DFT results

Formula & Symmetry & System & Theory & Remark & Result \\
\hline
W3TaHf4Si4 & #121 & - & PET-OMat-S (machine-learned potential) & - & enthalpy of formation -0.6 eV/atom \\
AlGa2B3N2Sb4 & #8 & - & PBEsol+D3(BJ) & doubtful: it includes the strain energy of another functional's geometry & enthalpy of formation 0.1 eV/atom \\
GeSSe & #9 & - & DFT (PBEsol) & - & enthalpy of formation -0.3 eV/atom \\
InCsBr2 & #166 & +2.25% (0001) biaxial strain & CHGNet 0.3.0 (machine-learned potential) & - & volume per atom 44 Å3/atom \\